compound & system & theory & remark & one third of the trace of the optical dielectric tensor \\
\hline
monoclinic P21/c ZrO₂ co-doped with Lu (6.25%) and Ta (6.25%) on the cation sublattice & stress-free, one quasi-random Zr28Lu2Ta2O64 cell & LDA & not checked against measurements & 5.31 \\
polar orthorhombic (Pca21) ZrO2 with Gd on 3.12% of the cation sites, Sc on 3.12% of the cation sites and compensating vacancies on 1.56% of the O sites & stress-free, one quasi-random Zr30GdScO63 cell & r²SCAN & not checked against measurements & 4.97 \\
polar orthorhombic (Pca21) ZrO2 with Gd on 6.25% of the cation sites, Si on 3.12% of the cation sites and compensating vacancies on 1.56% of the O sites & stress-free, one quasi-random Zr29Gd2SiO63 cell & r2SCAN+rVV10 & not checked against measurements & 4.92 \\
tetragonal (P42/nmc) ZrO₂ co-doped with Y on 12.5% and Ce on 6.25% of the cation sites, with compensating vacancies on 3.12% of the O sites & stress-free, one quasi-random Zr26Y4Ce2O62 cell & PBEsol & not checked against measurements; the tetragonal cell is distorted, and is tetragonal only on average & 5.53 \\
monoclinic (P21/c) HfO2 with Ce on 6.25% of the cation sites, with the dopants filling adjacent cation planes in turn, normal to the polar phase's b axis & stress-free, Hf30Ce2O64 cell & LDA & not checked against measurements & 5.15 \\
vacancy-compensated La-doped Pca2₁ Hf₀.₅Zr₀.₅O₂, La on 18.8% of cation sites and vacancies on 4.69% of O sites & stress-free, one quasi-random Hf13Zr13La6O61 cell & r2SCAN+rVV10 & not checked against measurements; the polar phase is strongly distorted & 4.77 \\
polar orthorhombic (Pca21) ZrO2 with Y on 6.25% of the cation sites, Ce on 3.12% of the cation sites and compensating vacancies on 1.56% of the O sites & stress-free, one quasi-random Zr29Y2CeO63 cell & r²SCAN & not checked against measurements & 5.01 \\
t-phase HfO₂ (space group P42/nmc) with 6.25 cation% In and 6.25 cation% Nb & stress-free, one quasi-random Hf28In2Nb2O64 cell & LDA & not checked against measurements; the tetragonal cell is distorted, and is tetragonal only on average & 5.26 \\
monoclinic (P21/c) ZrO2 with Tm on 18.8% of the cation sites and compensating vacancies on 4.69% of the O sites & stress-free, one quasi-random Zr26Tm6O61 cell & LDA & not checked against measurements; the monoclinic phase is strongly distorted & 5.04 \\
monoclinic (P21/c) Hf0.5Zr0.5O2 with Ge on 3.12% of the cation sites & stress-free, one quasi-random Zr16Hf15GeO64 cell & LDA & not checked against measurements & 5.14 \\
tetragonal (P42/nmc) Hf0.5Zr0.5O2 with Ge on 6.25% of the cation sites & clamped to the polar phase's (001) plane at +1% biaxial strain, in its own lowest orientation, one quasi-random Hf15Zr15Ge2O64 cell & r²SCAN & not checked against measurements; the tetragonal cell is distorted, and is tetragonal only on average & 4.75 \\
monoclinic (P21/c) ZrO₂ with Al on 3.12% and Gd on 3.12% of cation sites and compensating vacancies on 1.56% of O sites & stress-free, one quasi-random Zr30AlGdO63 cell & r²SCAN & not checked against measurements & 4.78 \\